compound & system & theory & remark & (+2/+1) charge transition level above the VBM of In₀.₅Ga₀.₅As [eV] & (+1/0) charge transition level above the VBM of In₀.₅Ga₀.₅As [eV] \\
\hline
Ga replacing As near the interface between an Al₂O₃ overlayer and In₀.₅Ga₀.₅As(110) & 0.7 Å into the In0.5Ga0.5As from interface 1, the upper (110) face of In0.5Ga0.5As against Al2O3, at a site bonded to 1 Al + 2 Ga + 1 In & r²SCAN & one site in one model; one charge is only metastable; includes a wider rearrangement of the stack; the same calculation in HSE06 missed its lab check & -0.36 & -0.17 \\